r²SCAN predicts that the substitutional-interstitial Ti-C pair (Ti on the Al site) in CuAl2 (copper dialuminide) (#140) (θ phase structure, 96-site supercell, 1.94 Å apart, sharing 1 host neighbour, C beside 3 Al) has a relaxation volume change ΔV_rel on pairing of 1.4 Å3, a greatest distance moved by a host atom of 0.23 Å, a Bader charge on Ti of 1.39 e, a minimum Ti-Cu distance of 2.61 Å, a displacement of Ti from the ideal lattice site of 0.06 Å and a Bader charge on C of -2.41 e.
GGA-PBEsol gives an ordered alloy with phosphorus at a site fraction x = 1/8 on the nitrogen sublattice of AlN (aluminium nitride) (#186) (wurtzite phase, neutral Al8N7P cell with P3m1 symmetry) an average lattice parameter a referred to the host unit cell of 3.211 Å and an average lattice parameter c referred to the host unit cell of 5.131 Å.
PBE0-D3(BJ)/SMD//B3LYP-D4 with no outer waters gives the formation of [Fe(CH2N4)(OH)(H2O)4]²⁺ from [Fe(H2O)6]³⁺ and CHN4⁻ in aqueous solution with release of H2O (ligand, in any protonation state: tetrazolate) (remark: the same calculation in ωB97M-V/SMD missed its lab check; the method's mean absolute error on like measurements is 8.8 log units) a log K for binding at 25 °C of 14.5.
ωB97M-V/SMD//B3LYP-D4 predicts that the aqueous cleavage of the Ge-Si bond of Ge(OSiH3)3-SiH3 (a cluster model of SiGe under its native oxide) by HF2⁻ (3 further explicit waters, etchant at 1 mol/L, associative path) (remark: this method missed its lab check) has a Gibbs free energy of the product complex relative to the separated reactants at 25 °C of -32.3 kJ mol⁻¹.
r²SCAN on r²SCAN+rVV10 geometries predicts that a surface Co atom (bonded to 7 Si, and to Si of the adsorbate; 0.5 Å below the adsorbate-free surface's top heavy atom) beside reacted SiH3Cl (split into SiH3 (on Co and Si) and Cl (on Co and Si)) on Si-terminated bare CoSi2(111) surface (outermost trilayer Si-Co-Si) (surface coverage 0.91 nm⁻²) (remark: other products may be lower) has a Bader charge on Co in the ground state of -1.21 e and a net Bader charge of the core-ionized cobalt atom, core-hole charge included of -0.89 e.
r²SCAN predicts that the Σ27 (115)[1-10] symmetric tilt grain boundary in CsCl-type RuAl (remark: not checked against measurements) has a grain boundary energy (γgb) of 1.733 J m⁻² and an area-normalized excess volume of 0.25 Å.
r²SCAN predicts that a Zn atom (bonded to 4 O; 3.66 Å from the defect) at an O vacancy holding one H (charge -1; as H on metal; the missing O was bonded to 3 In; nearest metals In at 1.9 Å, In at 2.2 Å, In at 2.4 Å, In at 2.5 Å and Ga at 3.6 Å) in amorphous In-Ga-Zn-O (In:Ga:Zn = 5:1:6) (remark: not checked against measurements; a learned potential made the glass; it may ionize in a larger cell; metals trap two of the electrons, and in HSE06 such forms are almost never as stable as charge +1; includes a lasting rearrangement of the glass; without the cell's charged background, about 0.2 eV higher per unit of positive charge; with the core hole its sign may differ) has an initial-state Zn 1s core-level binding energy shift relative to the Zn average in the defect-free film of 0.01 eV and an initial-state Zn 1s core-level binding energy shift relative to the same atom in the defect-free structure of -0.02 eV.
ωB97M(2)//PBE0-D3(BJ) predicts that the gas-phase reaction SnCl3(NMe2) → SnCl2(NMe2) + Cl has an enthalpy of bond dissociation at 298 K of 334.2 kJ mol⁻¹.